Calculated properties

Q: What does DFT (r2SCAN) give for the Ge_Y–Ge_Y complex in C-type Y2O3 (most stable configuration of each charge state) (remark: its two charges lie on unlike sites or axes; not checked against measurements)?
A: The (+2/0) CTL above the VBM is 2.58 eV, the dε(+2/0)/dP, referenced to the VBM is 45 meV/GPa and the rate of change with pressure of E_C − E_T for the (+2/0) level is -18 meV/GPa.

Q: What does DFT (PBEsol) give for the band of the antisymmetric Rh-O stretch of O bonded to C and three Rh (mixed with the skeletal bend at Rh bonded to O and 9 Rh; 2 modes per cell) at the reacting site before the step OMe* → O* + CH3* (earlier: OMe is adsorbed alone) on pristine Rh(111) slab (lateral cell size 1.0 nm²) (remark: such values missed their lab check in r2SCAN+rVV10)?
A: The harmonic vibrational frequency (intensity-weighted average) is 327 cm⁻¹.

Task: estimate the ωB97M-V/C-PCM//B3LYP-D4 result for scission of the silicon–oxygen bond of Si(OH)3-OC(O)CH3, a cluster model of deposited SiO2, by H3PO4 in water (explicit solvation by 3 further H2O, 1 mol dm⁻³ etchant, by an associative mechanism) (remark: this method missed its lab check).
Answer: effective activation Gibbs energy at 25 °C (maximum rise above the lowest preceding minimum, reactants included) 29.1 kJ mol⁻¹ and decadic logarithm of the Eyring–Polanyi rate per bond in s⁻¹ at 25 °C with etchant at 1 mol dm⁻³ 7.7

Task: estimate the rev-vdW-DF2 result for scission of surface-bound CH3CH into surface-bound CH3 and CH on Ir(100).
Answer: TS bond distance of the cleaving C–C bond 1.89 Å, transition-state imaginary-mode wavenumber with immobile slab atoms, sign dropped 493 cm⁻¹, q_ads(TS), net Bader charge -0.17 e and E_ZPE(TS) − E_ZPE(IS) -0.07 eV